DFT-r2SCAN run on MoW₂S₃Se₃, two-dimensional (2D) nanosheet (remark: doubtful) finished: conduction band minimum below the vacuum level = 4.26 eV